transition-state theory on ωB97M-V//r²SCAN+rVV10 gives the reaction O-H* + Hf(NMe2)4 → O-Hf(NMe2)3* + HNMe2 (Hf(NMe2)4 = tetrakis(dimethylamido)hafnium) at a full inhibitor layer of butyltrihydroxysilane (bound by Si(nBu)(OH)3 + OH* → SiC4H11O3* + H2O; 4.2 per nm²), less one molecule per cell, on non-crystalline HfO$_{2}$ with 6.7 surface OH groups per square nanometer (1.19 nm² cell, gas at 10 Pa) (remark: not checked against measurements; one patch of a glass that a learned potential made; the inhibitors move aside, over an unknown barrier; the reference layer relaxed to a lower form; with estimated vibrations) a log₁₀ of the net reaction rate per surface site (s⁻¹) at 150 °C, side reactions ignored of -27.6, a log₁₀ of the net reaction rate per surface site (s⁻¹) at 250 °C, side reactions ignored of -23.4 and a log₁₀ of the net reaction rate per surface site (s⁻¹) at 350 °C, side reactions ignored of -20.5.
HSE06-D3(BJ)//r²SCAN+rVV10 gives the reaction O-[C10H23Si]* + MoO2Cl2 → O-MoOCl2(O[C10H23Si])* at a full inhibitor layer of (dimethylamino)dimethyl(octyl)silane (bound by SiMe2(nOct)(NMe2) + H* → SiC10H23* + C2H7N; 2.8 per nm²), less one molecule per cell, on non-crystalline SiO$_{2}$ with 4.1 surface OH groups per square nanometer (1.45 nm² cell) (remark: not checked against measurements; one patch of a glass that a learned potential made; the reference layer relaxed to a lower form; the slab has a lower form) a transition-state energy referenced to the reactants at infinite separation of 1.12 eV, an activation energy E$_{a}$ referenced to the adsorbed state of 1.89 eV and a reaction energy with the products still adsorbed, referenced to the separated reactants of -0.35 eV.
r²SCAN+rVV10 gives H2 adsorbed on a full inhibitor layer of trimethylamine (bound by NMe3 → C3H8N* + ½ H2; 3.4 per nm²) on bare W(110) (1.48 nm² cell) a shortest H–H distance between the molecule and the surface of 2.47 Å and a total Bader charge of the adsorbed molecule of -0.01 e.
transition-state theory on rev-vdW-DF2//r²SCAN+rVV10 predicts that the reaction TiBr4 → TiBr3* + Br* at a full inhibitor layer of aniline (bound by aniline → C6H6N* + ½ H2; 1.9 per nm²), less one molecule per cell, on bare ruthenium(0001) (1.57 nm² cell, gas at 10 Pa) (remark: not checked against measurements; from a constrained structure, not a true saddle; other bonds change too; with estimated vibrations) has a log10 of the reverse rate constant in s⁻¹ at 400 °C of 9.2.
rev-vdW-DF2//r²SCAN+rVV10 predicts that the reaction N-H* + Ru(EtCp)2 → N-Ru(EtCp)* + EtCpH (Ru(EtCp)2 = bis(ethylcyclopentadienyl)ruthenium) on amorphous Si3N4 with 4.3 F and 4.3 NH per nm² (1.16 nm² cell) (remark: r2SCAN+rVV10 missed its lab check on barriers; crowded by its periodic images; its edge-sharing tetrahedra may be unusually reactive; one patch of a glass that a learned potential made; the slab has a lower form) has an activation energy E$_{a}$ referenced to the adsorbed state of 2.46 eV.
transition-state theory on optB88-vdW//r²SCAN+rVV10 predicts that bis(cyclopentadienyl)nickel adsorbed on a full inhibitor layer of aniline (bound by aniline → C6H6N* + ½ H2; 5.4 per nm²) on bare copper(111) (1.48 nm² cell) (remark: not checked against measurements; with estimated vibrations) has a decadic logarithm of the molecular desorption rate constant in s⁻¹ at 150 °C of 11.6 and a decadic logarithm of the molecular desorption rate constant in s⁻¹ at 250 °C of 12.6.
optB88-vdW//r²SCAN+rVV10 gives Mo(CO)6 adsorbed on a full inhibitor layer of hexanethiol (bound by HexSH → C6H13S* + ½ H2; 5.6 per nm²), less one molecule per cell, on clean TiN(100) surface (1.78 nm² cell) (remark: not checked against measurements) a molecular adsorption energy (negative if bound) of -0.71 eV.
HSE06-D3(BJ)//r²SCAN+rVV10 predicts that the reaction O-H* + MoO2Cl2 → O-MoOCl2(OH)* on GaN(0001) with θ(OH) = 0.75 and θ(H$_{2}$O) = 0.25 per top-layer Ga atom (1.05 nm² cell) (remark: r2SCAN+rVV10 missed its lab check on barriers; includes a rearrangement of the surface; other bonds change too; the polar slab has an unscreened field; the slab has a lower form) has an activation energy E$_{a}$ referenced to the adsorbed state of 0.83 eV.
transition-state theory on r²SCAN+rVV10 gives the reaction MoCl5 → MoCl4* + Cl* at a full inhibitor layer of (dimethylamino)dimethyl(octyl)silane (bound by SiMe2(nOct)(NMe2) → SiC12H28N* + ½ H2; 2.6 per nm²) on bare molybdenum(110) (1.54 nm² cell, gas at 10 Pa) (remark: not checked against measurements; each molecule is taken to wait as the bound ion; from a constrained structure, not a true saddle; the adsorbed precursor is ionized, so this holds only at about one per cell; with estimated vibrations) an Arrhenius activation energy referenced to the adsorbed state at 400 °C of 1.30 eV, a log10 A (s⁻¹), reaction from the adsorbed state, 400 °C of 12.0, a log10[k(400 °C)/s⁻¹] for the adsorbed precursor state reacting of 2.2 and a log10 of the forward turnover frequency in s⁻¹ at 400 °C, neglecting the reverse reaction of 2.2.
rev-vdW-DF2//r²SCAN+rVV10 predicts that tricarbonyl(trimethylenemethane)ruthenium adsorbed on a full inhibitor layer of aniline (bound by aniline + OH* → C6H6N* + H2O; 2.7 per nm²), less one molecule per cell, on amorphous MoO$_{3}$ surface bearing 4.1 OH groups per square nanometer, a model of the native oxide on Mo metal (1.46 nm² cell) (remark: not checked against measurements; one patch of a glass that a learned potential made) has a molecular adsorption energy (negative if bound) of -0.86 eV.
transition-state theory on r²SCAN+rVV10 gives the reaction [C5H7O2]* + Hf(NMe2)4 → NMe2* + [C5H7O2]Hf(NMe2)3* (Hf(NMe2)4 = tetrakis(dimethylamido)hafnium) at a full inhibitor layer of acetylacetone (enol) (bound by Hacac → C5H7O2* + H*; 2.6 per nm²) on bare TiSi$_{2}$(001) in the C54 phase (1.57 nm² cell, gas at 10 Pa) (remark: not checked against measurements; from a constrained structure, not a true saddle; the slab has a lower form; with estimated vibrations) a log10[k(250 °C)/s⁻¹] for the adsorbed precursor state reacting of -8.8.
transition-state theory on optB88-vdW//r²SCAN+rVV10 gives the reaction MoCl5 → MoCl4* + Cl* at a full inhibitor layer of pyridine (bound by pyridine → C5H4N* + ½ H2; 5.2 per nm²), less one molecule per cell, on bare cubic TaN(100), distorted (1.54 nm² cell, gas at 10 Pa) (remark: not checked against measurements; each molecule is taken to wait as the bound ion; from a constrained structure, not a true saddle; the adsorbed precursor is ionized, so this holds only at about one per cell; the ideal slab's distortion is peculiar to this cell; the top may be a constrained point on the way into the layer; with estimated vibrations) an Arrhenius activation energy referenced to the adsorbed state at 400 °C of 0.23 eV and a log10[k(400 °C)/s⁻¹] for the adsorbed precursor state reacting of 10.4.